Calculated properties

*HCOOH → *HCOO + *H on Mo(321) predosed with bromine to 6.3 atoms nm⁻² (lateral cell area: 1.11 nm²) was studied in harmonic transition-state theory on r2SCAN+rVV10//rev-vdW-DF2 (remark: the same calculation in rev-vdW-DF2 missed its lab check on clean surfaces' barriers; any barrier to entering the layer is left out), where its log10 of the reactive sticking coefficient at 300 °C, neglecting site blocking by the layer equals 0.0.